DFT results

Calculations on an ordered alloy with Al substituting for 1 of 16 Cu atoms in Cu in Fm-3m (Cu₁₅Al, neutral, Im-3m symmetry) with RPBE yield an average lattice constant a (per host unit cell) of 3.687 Å.